LAK on r²SCAN geometries run on amorphous 2:2:1 indium-gallium-zinc oxide, Ga atom (bonded to 4 O at 1.80 to 1.89 Å) (the lower in coupling of 2 such), quenched structure 2, no defects (remark: such values missed their lab check; a learned potential made the glass) finished: ⁷¹Ga C_Q = -24.7 MHz
r²SCAN run on InGaZnO4 (amorphous, low density, 5.24 g/cm³), Ga atom (bonded to 4 O at 1.81 to 1.87 Å), quenched structure 4, no defects (remark: such values missed their lab check; a learned potential made the glass) finished: ⁷¹Ga C_Q = -12.1 MHz, quadrupolar asymmetry = 0.36
LAK on r²SCAN geometries run on amorphous In-Ga-Zn oxide (In:Ga:Zn = 1:3:2), Ga atom (bonded to 4 O; 3.64 Å from the defect) at an O vacancy holding one H (charge +1; as H on metal; the missing O was bonded to 3 Ga; nearest metals Ga at 1.7 Å, Ga at 2.0 Å, Ga at 2.2 Å, Ga at 3.5 Å and Ga at 3.5 Å) (remark: such values missed their lab check; a learned potential made the glass) finished: ⁷¹Ga C_Q = 16.5 MHz
HSE06 on r²SCAN geometries run on amorphous 2:1:1 indium-gallium-zinc oxide, Ga atom (bonded to 4 O; 3.89 Å from the defect) at an O vacancy (charge 0; the missing O was bonded to 2 In, 1 Ga and 1 Zn; nearest metals Ga at 1.7 Å, In at 2.0 Å, In at 2.2 Å, Zn at 2.2 Å and Zn at 3.1 Å) (remark: such values missed their lab check; a learned potential made the glass; it may ionize in a larger cell) finished: ⁷¹Ga C_Q = -20.5 MHz
LAK on r²SCAN geometries run on a-Ga2O3, Ga atom (bonded to 4 O; to 5 O without the defect; 3.82 Å from the defect) at an O vacancy (charge +2; the missing O was bonded to 3 Ga; nearest metals Ga at 2.4 Å, Ga at 2.4 Å, Ga at 3.0 Å, Ga at 3.2 Å and Ga at 3.5 Å) (remark: such values missed their lab check; a learned potential made the glass; includes a lasting rearrangement of the glass) finished: ⁷¹Ga C_Q = 18.4 MHz
r²SCAN run on amorphous In-Ga-O with In:Ga = 3:1, Ga atom (bonded to 5 O at 1.88 to 2.12 Å), quenched structure 1, no defects (remark: such values missed their lab check; a learned potential made the glass) finished: ⁷¹Ga C_Q = -17.8 MHz, quadrupolar asymmetry = 0.83
r²SCAN with semicore states run on amorphous In-Ga-O with In:Ga = 2:1, Ga atom (bonded to 5 O at 1.80 to 2.07 Å), quenched structure 1, no defects (remark: such values missed their lab check; a learned potential made the glass) finished: ⁷¹Ga C_Q = -16.7 MHz
r²SCAN with semicore states run on amorphous In-Ga-Zn oxide (In:Ga:Zn = 1:4:1), Ga atom (bonded to 4 O at 1.82 to 1.93 Å), defect-free, quenched sample 2 (remark: such values missed their lab check; a learned potential made the glass; the sign means little, as η is near 1) finished: ⁷¹Ga C_Q = -25.0 MHz
r²SCAN run on amorphous 1:1:2 indium-gallium-zinc oxide, Ga atom (bonded to 4 O; 3.71 Å from the defect) at interstitial H (charge -1; as H on metal; nearest metals Zn at 1.5 Å, In at 2.0 Å, In at 3.3 Å, Zn at 3.6 Å and In at 3.7 Å) (remark: such values missed their lab check; a learned potential made the glass; usually not the lowest form at this charge; includes a lasting rearrangement of the glass) finished: ⁷¹Ga C_Q = 11.8 MHz, quadrupolar asymmetry = 0.83
r²SCAN with semicore states run on amorphous In-Ga-Zn oxide (In:Ga:Zn = 1:2:1), Ga atom (bonded to 4 O at 1.77 to 1.90 Å), defect-free, quenched sample 4 (remark: such values missed their lab check; a learned potential made the glass) finished: ⁷¹Ga C_Q = 26.7 MHz
LAK on r²SCAN geometries run on amorphous 3:2:1 indium-gallium-zinc oxide, Ga atom (bonded to 4 O; 3.75 Å from the defect) at an O vacancy holding one H (charge +1; as H on metal; the missing O was bonded to 2 In and 1 Zn; nearest metals In at 1.9 Å, Zn at 2.3 Å, In at 2.6 Å, Ga at 2.9 Å and Ga at 3.3 Å) (remark: such values missed their lab check; a learned potential made the glass; includes a lasting rearrangement of the glass) finished: ⁷¹Ga C_Q = 26.2 MHz
LAK on r²SCAN geometries run on amorphous 5:1:6 indium-gallium-zinc oxide, Ga atom (neighbours O at 1.81, 1.82 and 1.84 Å; H at 1.65 Å; nearest metal In at 3.10 Å; 1.65 Å from the defect) at an O vacancy holding one H (charge +1; as H on metal; the missing O was bonded to 1 In, 1 Ga and 1 Zn; nearest metals Ga at 1.8 Å, In at 2.0 Å, Zn at 2.8 Å, In at 3.4 Å and Zn at 3.7 Å) (remark: such values missed their lab check; a learned potential made the glass) finished: ⁷¹Ga C_Q = 13.7 MHz, quadrupolar asymmetry = 0.81
HSE06 on r²SCAN geometries run on amorphous Ga-Zn-O with Ga:Zn = 5:1, Ga atom (with a share of the trapped electrons; neighbours O at 1.86, 1.88 and 1.93 Å; nearest metal Ga at 2.45 Å; 1.53 Å from the defect) at an O vacancy (charge 0; the missing O was bonded to 3 Ga; nearest metals Ga at 1.5 Å, Ga at 1.9 Å, Ga at 2.5 Å, Ga at 3.1 Å and Ga at 3.5 Å) (remark: such values missed their lab check; a learned potential made the glass; the sign means little, as η is near 1) finished: ⁷¹Ga C_Q = 17.8 MHz, quadrupolar asymmetry = 0.92
HSE06 on r²SCAN geometries run on amorphous In-Ga-O with In:Ga = 1:5, Ga atom (with a share of the trapped electrons; neighbours O at 1.85, 1.90, 2.04 and 2.31 Å; nearest metal Ga at 2.46 Å; 1.59 Å from the defect) at an O vacancy (charge 0; the missing O was bonded to 3 Ga; nearest metals Ga at 1.5 Å, Ga at 1.6 Å, Ga at 2.2 Å, Ga at 3.5 Å and Ga at 3.9 Å) (remark: such values missed their lab check; a learned potential made the glass) finished: ⁷¹Ga C_Q = -26.1 MHz, quadrupolar asymmetry = 0.85
LAK on r²SCAN geometries run on amorphous 1:3:6 indium-gallium-zinc oxide, Ga atom (with a share of the trapped electrons; neighbours O at 1.87, 1.92 and 1.92 Å; nearest metal Zn at 2.56 Å; 1.68 Å from the defect) at an O vacancy (charge 0; the missing O was bonded to 1 In, 1 Ga and 2 Zn; nearest metals Ga at 1.7 Å, Zn at 1.7 Å, Zn at 1.9 Å, In at 2.8 Å and Ga at 3.5 Å) (remark: such values missed their lab check; a learned potential made the glass; the sign means little, as η is near 1) finished: ⁷¹Ga C_Q = -19.0 MHz, quadrupolar asymmetry = 0.97
r²SCAN with semicore states run on amorphous In-Ga-O with In:Ga = 1:2, Ga atom (bonded to 4 O at 1.81 to 1.95 Å), quenched structure 2, no defects (remark: such values missed their lab check; a learned potential made the glass) finished: ⁷¹Ga C_Q = 23.5 MHz